Simulation summary

| Compound | Case | Theory | Remark | Reaction energy to the adsorbed products, relative to the separated reactants [eV] |
|---|---|---|---|---|
| clean Mo(110) surface | reaction Hf(NMe2)4 → C8H23HfN4* + H* (by C-H scission; Hf(NMe2)4 = tetrakis(dimethylamido)hafnium) at a full inhibitor layer of (dimethylamino)trimethylsilane (bound by SiMe3(NMe2) → SiC5H14N* + ½ H2; 2.0 per nm²), 1.54 nm² surface unit cell | optB88-vdW//r²SCAN+rVV10 | not checked against measurements; the inhibitors move aside, over an unknown barrier | 0.11 |